Formula & Symmetry & System & Method & Remark & Result \\
\hline
Ag4Cu & Cmcm & (001) surface, 4.0 Å film & LDA & doubtful: the k-mesh, or the interpolation on it, may be too coarse & electronic DOS in a window of about ±0.2 eV centered on the Fermi energy 0.377 states/eV per atom \\
ScZr4N5 & I4/m & (110) surface, 10.1 Å film & r2SCAN & - & electronic DOS in a window of about ±0.2 eV centered on the Fermi energy 0.345 states/eV per atom \\
Co4Ni5 & I4/mmm & - & HSE06 & - & electronic DOS in a window of about ±0.2 eV centered on the Fermi energy 0.351 states/eV per atom; electron spin polarization in an energy window around E_F -43.19 %; largest on-site spin moment 2.025 μ_B \\
Zr6C3N2 & C2/m & (110) surface, 14.1 Å film & HSE06 & - & electronic DOS in a window of about ±0.2 eV centered on the Fermi energy 0.315 states/eV per atom \\